First-principles data

the reaction TaF(OH)(g) → Ta(OH)(g) + F(g) was studied in r²SCAN-D4//ωB97X-D3(BJ) (remark: not checked against measurements; a ground state's spin is unsure), where its bond dissociation energy D_0 equals 7.08 eV.
Within r²SCAN-D4//ωB97X-D3(BJ), the gas-phase dissociation C2F5CH=CH2 → C2F5 + C2H3 (parent molecule: 3,3,4,4,4-pentafluoro-1-butene) (remark: not checked against measurements) is found to have a bond dissociation energy D_0 of 4.16 eV.
the gas-phase dissociation nPrOH → CH3CH2CH2O + H (parent molecule: 1-propanol) was studied in B2GP-PLYP-D3(BJ)//ωB97X-D3(BJ) (remark: not checked against measurements), where its bond dissociation energy D_0 equals 4.32 eV.
Within B2GP-PLYP-D3(BJ)//ωB97X-D3(BJ), the reaction BClBr(g) → BCl(g) + Br(g) (remark: not checked against measurements) is found to have a bond dissociation energy D_0 of 2.76 eV.
Within ωB97M-V//ωB97X-D3(BJ), the gas-phase dissociation Si(nBu)Cl3 → Si(nBu)Cl2 + Cl (remark: not checked against measurements) is found to have a bond dissociation energy D_0 of 4.89 eV.
the gas-phase dissociation SnH2(NMe2) → SnH(NMe2) + H was studied in CCSD(T)//ωB97X-D3(BJ) (remark: not checked against measurements), where its bond dissociation energy D_0 equals 1.41 eV.
the gas-phase dissociation GaMe → Ga + CH3 was studied in r²SCAN-D4//ωB97X-D3(BJ) (remark: not checked against measurements), where its bond dissociation energy D_0 equals 2.49 eV.
the gas-phase dissociation TeMe(NCO) → TeMe + NCO was studied in r²SCAN-D4//ωB97X-D3(BJ) (remark: not checked against measurements), where its bond dissociation energy D_0 equals 2.46 eV.
Within CCSD(T)//ωB97X-D3(BJ), the gas-phase dissociation SnMe2Br2 → SnMe2Br + Br (remark: not checked against measurements) is found to have a bond dissociation energy D_0 of 3.48 eV.
the reaction YOCl(g) → YCl(g) + O(g) was studied in PBE0-D3(BJ)//ωB97X-D3(BJ) (remark: not checked against measurements), where its bond dissociation energy D_0 equals 6.66 eV.
the reaction SiHFCl2(g) → SiFCl2(g) + H(g) was studied in r²SCAN-D4//ωB97X-D3(BJ) (remark: not checked against measurements), where its bond dissociation energy D_0 equals 3.79 eV.
Within B2GP-PLYP-D3(BJ)//ωB97X-D3(BJ), the gas-phase dissociation SiCl2(OSiMe3) → SiCl2 + OSiMe3 (remark: not checked against measurements) is found to have a bond dissociation energy D_0 of 4.02 eV.
Within B2GP-PLYP-D3(BJ)//ωB97X-D3(BJ), the reaction C4F10(g) → CF3CFCF2CF3(g) + F(g) (parent molecule: decafluorobutane) (remark: not checked against measurements) is found to have a bond dissociation energy D_0 of 4.79 eV.
the gas-phase dissociation TaOI → TaI + O was studied in CCSD(T)//ωB97X-D3(BJ) (remark: not checked against measurements; a ground state's spin is unsure), where its bond dissociation energy D_0 equals 8.42 eV.
the gas-phase dissociation AlH(NHMe) → Al(NHMe) + H was studied in PBE0-D3(BJ)//ωB97X-D3(BJ) (remark: not checked against measurements), where its bond dissociation energy D_0 equals 1.83 eV.
the gas-phase dissociation SH(NEtMe) → S(NEtMe) + H was studied in r²SCAN-D4//ωB97X-D3(BJ) (remark: not checked against measurements), where its bond dissociation energy D_0 equals 2.77 eV.
Within PBE0-D3(BJ)//ωB97X-D3(BJ), the reaction SiF3Cl(g) → SiF2Cl(g) + F(g) (remark: not checked against measurements) is found to have a bond dissociation energy D_0 of 6.62 eV.
the gas-phase dissociation Mn(MeCp)(CO) → Mn(MeCp) + CO was studied in PBE0-D3(BJ)//ωB97X-D3(BJ) (remark: not checked against measurements), where its bond dissociation energy D_0 equals 0.81 eV.
Within B2GP-PLYP-D3(BJ)//ωB97X-D3(BJ), the gas-phase dissociation Re(O)Me → ReO + CH3 (remark: not checked against measurements; a ground state's spin is unsure; lacks the spin-orbit correction) is found to have a bond dissociation energy D_0 of 3.22 eV.
Within ωB97M-V//ωB97X-D3(BJ), the reaction CF3CHFCHF2(g) → CF3CHFCHF(g) + F(g) (parent molecule: 1,1,1,2,3,3-hexafluoropropane) (remark: not checked against measurements) is found to have a bond dissociation energy D_0 of 4.99 eV.
Within PBE0-D3(BJ)//ωB97X-D3(BJ), the gas-phase dissociation GeMe2Br2 → GeMeBr2 + CH3 (remark: not checked against measurements) is found to have a bond dissociation energy D_0 of 3.19 eV.
the gas-phase dissociation TaCl5(NHMe2) → TaCl5 + HNMe2 was studied in ωB97M-V//ωB97X-D3(BJ) (remark: not checked against measurements), where its bond dissociation energy D_0 equals 1.37 eV.
the gas-phase dissociation Mo(MeCp)(CO)(NO) → Mo(MeCp)(CO) + NO was studied in r²SCAN-D4//ωB97X-D3(BJ) (remark: not checked against measurements; a ground state's spin is unsure), where its bond dissociation energy D_0 equals 3.75 eV.
Within CCSD(T)//ωB97X-D3(BJ), the gas-phase dissociation InMe(iBu) → In(iBu) + CH3 (remark: not checked against measurements) is found to have a bond dissociation energy D_0 of 1.09 eV.
Within B2GP-PLYP-D3(BJ)//ωB97X-D3(BJ), the gas-phase dissociation HfCl3(acac) → HfCl3 + acac (acac: acetylacetonato) (remark: not checked against measurements) is found to have a bond dissociation energy D_0 of 5.80 eV.
the gas-phase dissociation CHFBr2 → CHBr2 + F was studied in CCSD(T)//ωB97X-D3(BJ) (remark: not checked against measurements), where its bond dissociation energy D_0 equals 4.57 eV.
Within r²SCAN-D4//ωB97X-D3(BJ), the gas-phase dissociation Ta(NtBu)(NEtMe)2 → Ta(NtBu)(NEtMe) + NEtMe (remark: not checked against measurements) is found to have a bond dissociation energy D_0 of 3.91 eV.
Within B2GP-PLYP-D3(BJ)//ωB97X-D3(BJ), the gas-phase dissociation Zn(allyl)Me → Zn(allyl) + CH3 (remark: not checked against measurements) is found to have a bond dissociation energy D_0 of 2.95 eV.
Within r²SCAN-D4//ωB97X-D3(BJ), the reaction IrF6(g) → IrF5(g) + F(g) (remark: not checked against measurements; includes a large, rough spin-orbit shift) is found to have a bond dissociation energy D_0 of 3.67 eV.
Within ωB97M-V//ωB97X-D3(BJ), the gas-phase dissociation SnH3(NHMe) → SnH2(NHMe) + H (remark: not checked against measurements) is found to have a bond dissociation energy D_0 of 3.05 eV.
Within ωB97M-V//ωB97X-D3(BJ), vapor-phase BCl(NH2)2 splitting into neutral BCl(NH2) and NH2 fragments (remark: not checked against measurements) is found to have a bond dissociation energy D_0 of 5.59 eV.
vapor-phase GaCl2(PH3) splitting into neutral GaCl2 and PH3 fragments was studied in r²SCAN-D4//ωB97X-D3(BJ) (remark: not checked against measurements), where its bond dissociation energy D_0 equals 0.52 eV.